formula; theory; remark; substitution energy (Mo taken from solid Mo, Co returned to ferromagnetic solid Co) [eV]
Mo substituting for one Co atom at a depth of 3.0 Å in Co/Si-terminated CoSi(100); rev-vdW-DF2; "this method missed its lab check on pure metals; the clean slab may be magnetic"; 1.68